Calculated properties

Cs2MoCdF6 (Fm-3m) by HSE -> largest local spin magnetic moment μ_spin 1.181 Bohr magnetons
Bi2TiFeO6 (Amm2) by rVV10+U -> largest local spin magnetic moment μ_spin 3.748 Bohr magnetons
NiZrF6 (Fm-3m) by GGA-PBEsol -> largest local spin magnetic moment μ_spin 1.695 Bohr magnetons
KCoO2 (Cmme), +2% biaxial strain in the (110) plane by GGA-PBEsol -> largest local spin magnetic moment μ_spin 2.542 Bohr magnetons, E(ε) − E(0) 4.498 meV atom⁻¹, average in-plane stress (tensile positive) 2.699 GPa
BaGd2Te4 (Pnma) by PBE+U -> largest local spin magnetic moment μ_spin 6.890 Bohr magnetons
Be6Ni7Ge2 (Fd-3m) by GGA-PBE -> largest local spin magnetic moment μ_spin 0.000 Bohr magnetons
Lu3Co3Ga8 (Immm) by GGA-PBE -> largest local spin magnetic moment μ_spin 0.000 Bohr magnetons
Cr2PCl (R3m) by rev-vdW-DF2 -> largest local spin magnetic moment μ_spin 4.047 Bohr magnetons